Simulation summary

TiHfCN (11-20) [R3m] (d_slab = 9.5 Å) was studied in r2SCAN+SOC, where its work function Φ equals 3.24 eV.
Within DFT (PBEsol), Ge2SiC (11-20) [P3m1] (d_slab = 8.8 Å) is found to have a work function Φ of 4.58 eV.
A (11-20) film of ZrB2 (about 8 Å thick) was studied in DFT (PBEsol), where its work function Φ equals 4.00 eV.
Within PW91, a (001) surface slab of titanium carbide (TiC) (thickness of about 9 Å, with substitution of the outermost Ti by Zr) is found to have a work function Φ of 3.59 eV.